Formula & Symmetry & System & Method & Remark & H adsorption energy (HSE06) [eV] \\
\hline
antiperovskite Ti3InC(100) surface & Pm-3m, no. 221 & - & the study of adsorption in HSE06 (starting from r2SCAN's structures) & - & -0.94 \\
Hf1 Re1 Si1(11-21) surface & P-62m, no. 189 & - & the study of adsorption in HSE06 (starting from r2SCAN's structures) & on one of two sides that nearly tie & -1.428 \\
Ge1 Os1 Zr1(11-21) surface & P-62m, no. 189 & - & the study of adsorption in HSE06 (starting from r2SCAN's structures) & - & -1.42 \\
S2 Zr5(20-1) surface & C2/c, no. 15 & - & the study of adsorption in HSE06 (starting from r2SCAN's structures) & - & -1.19 \\
Cu1 Hg2 In1 S4(210) surface & Pmn21, no. 31 & slab: large & the study of adsorption in HSE06 (starting from r2SCAN's structures) & at this coverage & 0.56 \\
Ga2 O6 Sr3(001) surface & C2/m, no. 12 & - & the study of adsorption in HSE06 (starting from r2SCAN's structures) & at this coverage & 0.69 \\
Hf2 Ru1 Tc1(110) surface & Fm-3m, no. 225 & - & the study of adsorption in HSE06 (starting from r2SCAN's structures) & - & -1.329 \\
Mo3 O12 Y2(100) surface & Pba2, no. 32 & - & the study of adsorption in HSE06 (starting from r2SCAN's structures) & - & 0.48 \\